r²SCAN on r²SCAN+rVV10 geometries run on bare NiSi(010), in the setting Pnma, whose b is the shortest axis, surface Si atom (bonded to 6 Ni, and to Ti of the adsorbate; 1.4 Å below the adsorbate-free surface's top heavy atom) beside reacted TiCl4 (split into Cl3Ti (on Ni and Si) and Cl (on Si)), coverage 0.89 per nm² (remark: the thin slab distorts; the surface is metastable, as it has a lower form; other products may be lower) finished: atoms-in-molecules (AIM) charge on Si in the ground state = 0.28 e, Bader charge of Si with the core hole (hole charge included) = -0.47 e
scalar-relativistic r²SCAN run on an isolated pair of neutral Ca and Pb atoms, lowest electronic state found, relative to the separate atoms (remark: not checked against measurements) finished: interaction energy at a separation of 0.7 Å = 752.0 eV, interaction energy at a separation of 0.8 Å = 458.3 eV, interaction energy at a separation of 0.9 Å = 292.1 eV
r²SCAN+rVV10 run on a single Pt adatom on TiN(111), with a full layer of O in the places of the next N (remark: this method missed its lab check on metal adatoms; the adatom is metastable, as it's lower once it enters or rearranges the surface; an idealized termination) finished: adsorption energy relative to the free atom (negative = bound) = -1.985 eV
DD-r²SCAN run on rhombohedral LaAlO3 [R-3c], vacancy of O, in its lowest form at each charge (remark: not checked against measurements) finished: ε(+2/+1) − E_v = 3.97 eV
ωB97M-V//ωB97X-D3(BJ) run on Si⁺ + S⁻ ion-pair channel in gas-phase electron–SiS collisions (remark: not checked against measurements) finished: thermodynamic threshold (T = 0 K) = 12.16 eV
CCSD(T)//ωB97X-D3(BJ) run on the gas-phase dissociative electron attachment e⁻ + SnMeCl → SnCl⁻ + CH3 (remark: not checked against measurements) finished: thermodynamic threshold (T = 0 K) = 1.01 eV
r²SCAN-D4//ωB97X-D3(BJ) run on gas-phase dissociative ionization e⁻ + ZrF(NMe2)2 → Zr(NMe2)2 + F⁺ + 2 e⁻ (remark: not checked against measurements; a ground state's spin is unsure) finished: thermodynamic threshold (T = 0 K) = 24.47 eV
HSE06 run on polar orthorhombic (Pca21) ZrO2 with Pb on 3.12% of the cation sites and compensating vacancies on 1.56% of the O sites, stress-free, one quasi-random Zr31PbO63 cell (remark: not checked against measurements) finished: K_VRH = 194 GPa, polycrystalline shear modulus in the Hill approximation = 102 GPa
PBE0-D3(BJ)/SMD//B3LYP-D4 run on aqueous cleavage of the Si-O bond of Si(OH)2-O in the ring Si(OH)2O(Si(OH)2O)3 (a cluster model of SiO2) by HF2⁻, extra explicit waters: 3, etchant: 1 M, mechanism: associative, path: alternative to the lowest found (remark: this method missed its lab check) finished: ΔG‡(25 °C, largest rise from reactants or any earlier minimum) = 61.0 kJ mol⁻¹
rev-vdW-DF2 run on Rh(CH₂CHCH₂)₃ adsorbed on Rh(111) with an H precoverage of 5.1 nm⁻², A = 1.57 nm² (remark: this method missed its lab check on clean surfaces) finished: E_ad (negative = bound) = -1.28 eV
RPBE-D3//r²SCAN+rVV10 run on COS adsorbed on hydroxylated α-Al2O3(0001), with 15.3 bridging OH per nm², coverage 0.73 per nm², intact (remark: not checked against measurements) finished: energy of adsorption, negative when adsorption is favorable = -0.35 eV
r²SCAN+rVV10 run on tetragonal (P42/nmc) Hf₀.₅Zr₀.₅O₂ with uncompensated O vacancies on 1.56% of the O sites, epitaxially strained to the (001) plane of the polar phase at -2% biaxial strain, in its own lowest-energy orientation, single Hf₁₆Zr₁₆O₆₃ SQS finished: volume per cation = 33.04 Å^3, mean in-plane stress (tensile positive) = -2.4 GPa